DFT-PBEsol predicts that the (100) facet of tetragonal Ga3Al2As2Sb3 [I-4m2, tetragonal] (4.2 Å slab) (remark: doubtful: the cells may differ in a second way, such as a distortion that only some of them made, so their differences needn't come from the stated change) has a surface energy σ of 0.5 J m⁻².

SevenNet-l3i5 (machine-learned potential) gives the (010) facet of orthorhombic thallium triiodide (TlI3) [Pnma, orthorhombic] (9.3 Å slab) a surface energy σ of 0.0 J m⁻².

vdW-DF-C09 gives the (10-10) facet of hexagonal CaPtAl [P-62m, hexagonal] (5.9 Å slab) (remark: doubtful: it includes the strain energy of another functional's geometry) a surface energy σ of 1.4 J m⁻².

AM05 gives the (11-20) facet of rhombohedral Pt3Cu [R-3m, rhombohedral] (4.1 Å slab) (remark: doubtful: it includes the strain energy of another functional's geometry) a surface energy σ of 2.5 J m⁻².

hybrid DFT (HSE06) predicts that the (110) facet of tetragonal HfPd2Ag [P4/mmm, tetragonal] (12.0 Å slab) (remark: doubtful: it includes the strain energy of another functional's geometry) has a surface energy σ of 1.4 J m⁻².

HSE03 predicts that the (110) facet of tetragonal MgNb2Ir3 [P4/mmm, tetragonal] (8.2 Å slab) (remark: doubtful: it includes the strain energy of another functional's geometry) has a surface energy σ of 2.4 J m⁻².

hybrid DFT (HSE06) predicts that the (110) facet of cubic FrK2As [Fm-3m, cubic] (8.8 Å slab) (remark: doubtful: it includes the strain energy of another functional's geometry) has a surface energy σ of 0.3 J m⁻².

SevenNet-l3i5 (machine-learned potential) predicts that the (001) surface of Ag2ZnF5 [Cmcm] (15.9 Å film) has a surface energy σ of 0.2 J m⁻².